DFT results

We ran SevenNet-0 (machine-learned potential) on ordered Rb0.8Cs0.2H (space group No. 166) (remark: without LO-TO splitting) and found that its maximum zone-center phonon frequency (no LO-TO splitting) is 523 cm-1.

When LaYO3 (lanthanum yttrium oxide) (space group No. 74) (+1% biaxial strain parallel to (100)) is calculated with GGA-PBEsol, the mean atomic volume is 15.3 Å3/atom.

When Sn2Sb2Te3S2 (space group No. 8) (-4.5% biaxial strain parallel to (100)) is calculated with LDA, the strain-induced change in total energy is 45.05 meV atom⁻¹ and the ⟨σ∥⟩ (tension positive) is -5.470 GPa.

We ran PET-OMat-S (machine-learned potential) on Nb5CN4 (space group No. 166) (under an applied pressure of 3 GPa) and found that its mean atomic volume is 11.0 Å3/atom.

We ran PET-OMat-S (machine-learned potential) on Hf2Co3Si4 (space group No. 164) (remark: without LO-TO splitting) and found that its maximum zone-center phonon frequency (no LO-TO splitting) is 332 cm-1.

We ran r²SCAN on NiV2O6 (nickel metavanadate) (space group No. 65) (in the unit cell of NiTa2O6) and found that its mean nearest-neighbour distance is 1.887 Å and its ⟨dNN⟩ (V site, 6-fold coordination) is 1.959 Å.

We ran HSE on IrC6N6H3 (space group No. 162) (remark: doubtful) and found that its average electron effective mass is 1.11 mₑ.

We ran r²SCAN on Na2SeO4 (sodium selenate) (space group No. 63) (-0.75% uniaxial deformation along [010]) and found that its maximum first-shell bond length around oxygen is 1.664 Å and its average lateral strain is 0.153 %.

When Hg2Cd3S4Te (space group R3m) is calculated with PET-OMat-S (machine-learned potential), the stiffness matrix element C44 is 13.43 GPa, the Poisson's ratio (Voigt–Reuss–Hill average) is 0.352, the longitudinal wave velocity of the polycrystalline aggregate is 3.375 km/s, the shear sound speed (polycrystalline) is 1.612 km/s and the Debye temperature from elastic wave velocities is 177.2 K.

We ran vdW-DF on InBrF (space group No. 12) and found that its calculated smallest valence-to-conduction band gap at the same k-point is 1.738 eV.

We ran MACE-MPA-0 (machine-learned potential) on Mg4SnO5 (space group No. 79) and found that its Voigt–Reuss–Hill shear modulus is 51.79 GPa, its VRH-averaged elastic modulus E is 131.6 GPa, its stiffness matrix element C11 is 176.3 GPa, its stiffness matrix element C12 is 102.0 GPa, its stiffness matrix element C13 is 57.07 GPa and its stiffness matrix element C33 is 116.0 GPa.

We ran HSE on MnAu3Mg (space group P21/m) (on the lattice of MnAu3Al) and found that its average DOS within approximately ±0.2 eV of the Fermi level is 0.278 states/eV per atom, its spin polarisation near the Fermi level is -10.95 % and its largest local magnetic moment (spin contribution) is 4.465 μB.